Calculated properties

When a two-dimensional crystal of monoclinic SnPt2O6 [C2/m] (2 layers) is calculated with HSE06+D3, the energy of cleavage is 0.4 J/m^2.